DFT results

* TaNiRuIr (Pmmm), neutral Ni vacancy, Ni-rich: r2SCAN (remark: ends as Ru on Ni's site, 4.7 Å from a vacancy of Ru) net magnetic moment change Δμ 0.0 μB
* Cu4 Sc1 Y3 (P4/mmm), neutral Sc vacancy (VSc), Sc-rich regime: r2SCAN (remark: ends as Y on Sc's site beside a vacancy of Y) net magnetic moment change Δμ 0.0 μB
* LaYPd2Ga2 (P-3m1), neutral Pd vacancy, Pd-rich: r2SCAN (remark: ends as Ga on Pd's site beside a vacancy of Ga) net magnetic moment change Δμ 0.0 μB
* B2 NiAl (Pm-3m), neutral Al vacancy, Al-rich: r2SCAN (remark: ends as Ni on Al's site beside a vacancy of Ni) net magnetic moment change Δμ 0.0 μB